Computed values

When interstitial hydrogen near the interface of a HfO2/SiO2 stack on Si0.75Ge0.25(001) strained to the Si lattice (0.7 Å into the amorphous SiO2 from interface 4, the lower (001) face of Si0.75Ge0.25 against SiO2, bonded to 1 O at charge +1, bonded to 1 Si at charge -1) is calculated with HISS (remark: one site in one model; shallow levels aren't counted; its depth differs with its charge), the energetically favoured charge state with E_F at the top of the Si0.75Ge0.25 valence band is 1 e and the thermodynamically stable charge state at E_F = E_CBM in Si0.75Ge0.25 is -1 e.